We ran r²SCAN ΔSCF on a Na-on-Zn substitution in zinc-blende ZnS (F-43m, no. 216) (charge -1, atom: S with 3 Zn at 2.28 Å and 1 Na at 2.55 Å, 2.6 Å from the defect) (remark: such values missed their lab check, which had only other elements) and found that its S 2p core-level shift (CLS) referenced to the ideal bulk crystal is -0.99 eV, its initial-state term of ΔEB(S 2p) (defective minus perfect crystal) is -1.13 eV and its screening contribution to the S 2p binding-energy shift with respect to the pristine crystal is 0.14 eV.
We ran PBEsol ΔSCF on r²SCAN geometries on Mg on Si's site next to S on C's site in 4H-SiC (P63mc) (4H polytype, charge 0, on the Si site with 4 C at 1.88 to 1.89 Å and the C site with 4 Si at 1.89 Å, atom: S with 3 Si at 2.15 to 2.16 Å and 1 Mg at 2.34 Å, part of the defect) (remark: such values missed their lab check, which had only other elements) and found that its S 2p BE shift referenced to the sulfur-on-carbon defect with charge +2 is -1.26 eV.
We ran HSE06 ΔSCF on r²SCAN geometries on a Na-on-Zn substitution adjacent to a S-on-O substitution in zinc monoxide (charge +1, atom: S with 1 O at 1.73 Å, 2 Zn at 2.29 Å and 1 Na at 2.68 Å, part of the defect) (remark: such values missed their lab check, which had only other elements) and found that its S 2p BE shift referenced to the sulfur-on-oxygen defect with charge 0 is 2.22 eV.
We ran PBEsol ΔSCF on r²SCAN geometries on N on O's site next to S on O's site in β-Ga2O3 (C2/m) (charge +3, on the O site with 3 Ga at 1.84 to 1.94 Å, atom: S with 1 N at 1.62 Å, 1 O at 1.66 Å and 2 Ga at 2.36 to 2.46 Å, part of the defect) (remark: such values missed their lab check, which had only other elements) and found that its S 2p BE shift referenced to the sulfur-on-oxygen defect with charge 0 is 4.61 eV.
We ran r²SCAN ΔSCF on a S-on-O substitution adjacent to a Sn-on-Hf substitution in monoclinic hafnium(IV) oxide (charge 0, on the O site with 3 Hf at 2.04 to 2.14 Å, atom: S with 1 Sn at 2.31 Å, 4 Hf at 2.43 to 3.12 Å and 6 O at 2.69 to 2.89 Å, part of the defect) (remark: such values missed their lab check, which had only other elements) and found that its S 2p BE shift referenced to the sulfur-on-oxygen defect with charge 0 is 0.49 eV, its initial-state contribution to the S 2p core-level shift relative to substitutional S on the O site in charge state 0 is 0.58 eV and its final-state contribution to the S 2p core-level shift relative to S on the O site in charge state 0 is -0.09 eV.
When a Be-on-Ga substitution adjacent to a S-on-As substitution in gallium monoarsenide (charge 0, atom: S with 1 Be at 2.29 Å and 3 Ga at 2.47 Å, part of the defect) is calculated with HSE06 ΔSCF on r²SCAN geometries (remark: such values missed their lab check, which had only other elements; one k-point can split like atoms by about 0.3 eV), the S 2p BE shift referenced to the sulfur-on-arsenic defect with charge +1 is -0.29 eV.